Simulation summary

According to GGA-PBEsol, the band of the antisymmetric C-H stretch of CH3 bonded to O (2 modes per cell) at the reacting site after the step O-H* + Hf(MeCp)2Me(OMe) → O-Hf(MeCp)Me(OMe)* + MeCpH on α-cristobalite SiO2(101) with 4.9 single silanols per nm² (1.6 nm² cell) (remark: the product may have lower forms) has a mean length of the stretching bonds of 1.105 Å.
According to r2SCAN+rVV10, the band of the antisymmetric C-H stretch of CH3 bonded to Ru and Si (2 modes per cell) at the reacting site after the step SiHMe3 → SiMe3* + H* on bare Ru(0001) (1.0 nm² cell) (remark: the product may have lower forms) has a mean length of the stretching bonds of 1.094 Å and a Cartesian force constant between the bond's two atoms (along the bond) of 30.3 eV/Å².
According to rev-vdW-DF2, the band of the C-C stretch of CH3 bonded to C (mixed with the Si-N stretch of NH bonded to Hf and Si; N-C stretch of CH2 bonded to C and N; the lower in wavenumber of 2 such; one mode per cell) at the reacting site before the step N-Hf(NH2)(NEtMe)2* + NH3 → N-Hf(NH2)2(NEtMe)* + HNEtMe (earlier: Hf(NEtMe)4 binds at N-H and loses NEtMe as HNEtMe, then NH3 replaces the grafted group's NEtMe with NH2, releasing HNEtMe) on (0001) face of beta-Si3N4 carrying 6.0 NH2 sites and 6.0 NH sites per nm² (in-plane cell area of 1.5 nm²) has a mean length of the stretching bonds of 1.535 Å.
At the rev-vdW-DF2 level, the band of the Hf-Cl stretch of Cl bonded to Hf (one mode per cell) at the reacting site after the step HfCl4 → HfCl3* + Cl* on bare monoclinic ZrO2(-111) (1.3 nm² cell) (remark: the product may have lower forms) shows a mean length of the stretching bonds of 2.326 Å.